La9In3O2 in No. 164, neutral In self-interstitial (In(i)), 28 atoms/cell by r2SCAN+rVV10 -> electronic density of states near the Fermi level (within about 0.4 eV) 0.822 states/eV per atom
PuGa6 in No. 125, Ti substituting for Pu (TiPu), sublattice concentration 1/4 by r²SCAN (remark: not the ground state) -> electronic density of states near the Fermi level (within about 0.4 eV) 0.469 states/eV per atom, spin polarization around the Fermi energy 51.94 %, total spin magnetic moment of the cell 16.58 μ_B, maximum local spin moment 5.042 μ_B
Ti8N4O in No. 115 by rev-vdW-DF2 -> electronic density of states near the Fermi level (within about 0.4 eV) 0.622 states/eV per atom
BaNi2Al9 in No. 191, Zn substituting for Al (ZnAl) (2-fold site), sublattice concentration 1/18 by LDA -> electronic density of states near the Fermi level (within about 0.4 eV) 0.316 states/eV per atom
Nb6CuAs2 in No. 189 by LDA -> electronic density of states near the Fermi level (within about 0.4 eV) 0.803 states/eV per atom
Li2PdSb in No. 216, neutral Sb monovacancy (VSb), 32 atoms/cell by PBEsol -> electronic density of states near the Fermi level (within about 0.4 eV) 0.319 states/eV per atom
Au3CuSn4 in No. 164, neutral Au monovacancy (VAu) (site 4 of 4), 48 atoms/cell by LDA -> electronic density of states near the Fermi level (within about 0.4 eV) 0.370 states/eV per atom
CuAsSe in No. 62, neutral Cu self-interstitial (Cu(i)), 24 atoms/cell by WC -> electronic density of states near the Fermi level (within about 0.4 eV) 0.181 states/eV per atom
Ti3FeAl3Si2 in No. 157, As substituting for Si (AsSi), sublattice concentration 1/6 by rMS-RPBEl -> electronic density of states near the Fermi level (within about 0.4 eV) 0.720 states/eV per atom
AgCu4Sn in F-43m, neutral Ag-on-Cu antisite, 24-atom cell by PBEsol -> electronic density of states near the Fermi level (within about 0.4 eV) 0.362 states/eV per atom
Sn2Pt3S3Se7 in No. 156, neutral Pt monovacancy (VPt) (site 1 of 3), 45 atoms/cell by HSE12s -> electronic density of states near the Fermi level (within about 0.4 eV) 0.214 states/eV per atom
Hf3VC4 in Pm-3m, neutral V vacancy, 32-atom cell by PBEsol -> electronic density of states near the Fermi level (within about 0.4 eV) 0.279 states/eV per atom
hollandite-type KCr4O8, neutral N at an interstitial site (N(i)), 26 atoms/cell by r2SCAN+rVV10 -> electronic density of states near the Fermi level (within about 0.4 eV) 0.290 states/eV per atom, spin polarization around the Fermi energy 98.24 %, total spin magnetic moment of the cell 17 μ_B, maximum local spin moment 2.080 μ_B
Ni5Al2Ge in No. 12, As substituting for Ge (AsGe), sublattice concentration 1/4 by optB86b-vdW -> electronic density of states near the Fermi level (within about 0.4 eV) 0.567 states/eV per atom
Ba2AuGa3Al4 in P-4m2, Sr substituting for Ba, 1 in 8 by HSE06 -> electronic density of states near the Fermi level (within about 0.4 eV) 0.274 states/eV per atom
Y4Bi3 in I-43d, neutral Bi interstitial, 28-atom cell by r²SCAN -> electronic density of states near the Fermi level (within about 0.4 eV) 0.766 states/eV per atom